Q: What does r²SCAN+rVV10 shifted to the HSE06 gap give for Ag2InScSe4 (space group #82)?
A: The refractive index for 589 nm light polarised normal to the c axis is 2.86 and the index of refraction along c at a wavelength of 589 nm is 2.92.

Q: What does r²SCAN+U shifted to the HSE06 gap give for In2MnO5 (space group #62)?
A: The a-axis refractive index at 589 nm is 2.38, the n (E ∥ b, λ = 589 nm) is 2.56 and the index of refraction along c at a wavelength of 589 nm is 2.36.

Task: estimate the r²SCAN+rVV10 shifted to the HSE06 gap result for C13H15BrNO5Re (space group P-1).
Answer: refractive index n for 589 nm light polarised at 24° to the c axis 1.81, a-axis refractive index at 589 nm 1.86 and refractive index n for 589 nm light polarised nearly perpendicular to (010) 1.93

Q: What does r²SCAN+rVV10 shifted to the HSE06 gap give for Cl2CsF (space group #123)?
A: The refractive index for 589 nm light polarised normal to the c axis is 1.51 and the index of refraction along c at a wavelength of 589 nm is 2.25.